Simulation summary

According to r²SCAN, MoNiIrSi2 (P2_1/m, #11) has a calculated density of 10.06 g/cm³, a crystal binding energy relative to isolated atoms of 5.91 eV per atom and a DOS(EF) of 0.561 per eV per atom.
At the GGA-PBEsol level, FePd3Si2 (P2_1/m, #11) shows a largest site-resolved magnetic moment of 1.61 μ_B, a saturation magnetization of 0.00 T, an abs(P(EF)) of 0.00 % and an energy by which FM order is favored over the best competing order of -10 meV per magnetic atom.
According to r²SCAN, antiperovskite Co3ZnC has a formation energy from the elements of 0.1 eV per atom.
At the r²SCAN level, the (100) surface of K3Mg4Ga4(NO)F24·H2O (P1) (remark: may be polar) shows an E_surf of 0.5 J/m².
At the r²SCAN level, AlPO4 (Imma) shows a calculated density of 3.75 g/cm³, a ΔE vs. competing phases of 225 meV/atom and a crystal binding energy relative to isolated atoms of 5.69 eV per atom. When AlPO4 (berlinite (trigonal), P3121) is measured, the density is 2.62 g/cm³ (from lattice parameters).
At the r²SCAN level, TiMo4Ga2 (Pm, #6) shows a computed E_gap of 0.0 eV.
According to r²SCAN, V8WGe (I4_1/a, #88) has a shear modulus of elasticity of 53 GPa and an elastic modulus of 146 GPa.
At the r2SCAN+U level, CrMoO3 (R3c, #161) shows a mean atomic volume of 11 Å^3/atom.
According to r2SCAN+rVV10, SiAs2S5 (P2_12_12_1, #19) has a calculated density of 2.64 g/cm³ and a crystal binding energy relative to isolated atoms of 3.65 eV per atom.
At the r²SCAN level, LaCoGe2 (Cmcm, #63) shows a shear modulus of elasticity of 54 GPa and an elastic modulus of 136 GPa.
According to r²SCAN, Ta2N3 (Immm, #71) has a calculated density of 11.19 g/cm³, a crystal binding energy relative to isolated atoms of 7.31 eV per atom and a DOS(EF) of 0.267 per eV per atom.
According to r²SCAN, Mg2NbN3 (Fddd) has a calculated density of 4.88 g/cm³ and a crystal binding energy relative to isolated atoms of 5.26 eV per atom.
According to r2SCAN+U, NiIn3O6 (P-1, #2) has a calculated density of 6.89 g/cm³, a ΔE vs. competing phases of 78 meV/atom and a DOS(EF) of 0.06 per eV per atom.
According to r2SCAN+DMFT at 600 K, Ti2Si2O7 (P2_1/c, #14) has a DMFT magnetic-ion character of the band-edge states (lesser of the two edge values, 0 if there is no gap or a broad band defines it) of 92 %.
At the GW (G₀W₀@r2SCAN) level, Na3AlF6 (P2_1/c, #14) shows a computed E_gap of 12.8 eV.
According to r2SCAN+rVV10, GeSb4S4 (P-3m1, #164) has a magnetic moment per atom of 0.0 Bohr magnetons per atom.
At the r²SCAN level, U4Co4AlGe (P-4) (remark: the magnetic order is undecided) shows a largest site-resolved magnetic moment of 1.29 μ_B, a saturation magnetization of 0.35 T and an abs(P(EF)) of 14 %.
At the GGA-PBEsol level, SrRuN (P42/mmc) shows a mean atomic volume of 18 Å^3/atom.
At the r²SCAN level, La20Mn8AgC12Sb7 (Fm-3m, #225) (remark: the magnetic order is undecided) shows a largest site-resolved magnetic moment of 2.11 μ_B, a saturation magnetization of 0.00 T, an abs(P(EF)) of 0.00 % and an energy by which FM order is favored over the best competing order of -4 meV per magnetic atom.
At the r²SCAN level, BaNi2Al (Pnma) shows a calculated density of 5.87 g/cm³, a ΔE vs. competing phases of 261 meV/atom, a crystal binding energy relative to isolated atoms of 3.86 eV per atom and a DOS(EF) of 0.74 per eV per atom.
According to HSE, Ba2RhO5 (Pnma, #62) has a computed E_gap of 1.6 eV.
According to r2SCAN+rVV10, FeHfZrS5 (C2/m) has a calculated density of 4.93 g/cm³, a ΔE vs. competing phases of 28 meV/atom and a crystal binding energy relative to isolated atoms of 5.58 eV per atom.
At the GGA-PBEsol level, Ni2Pd3 (R-3m, #166) shows a largest site-resolved magnetic moment of 0.87 μ_B, a saturation magnetization of 0.44 T, an abs(P(EF)) of 78 % and an energy by which FM order is favored over the best competing order of 16 meV per magnetic atom.
According to r2SCAN+rVV10, Zr2AlSb2 (P-4c2, #116) has a magnetic moment per atom of 0.2 Bohr magnetons per atom.